First-principles data

* LiMgInTe3 (Cc): r2SCAN's harmonic phonons band-gap ZPR (fixed lattice, r2SCAN phonons) -104 meV, electron–phonon band gap shift at 300 K from r2SCAN phonons, excluding thermal expansion -292 meV
* chalcopyrite silver aluminum sulfide: r2SCAN's harmonic phonons band-gap ZPR (fixed lattice, r2SCAN phonons) -135 meV, electron–phonon band gap shift at 300 K from r2SCAN phonons, excluding thermal expansion -221 meV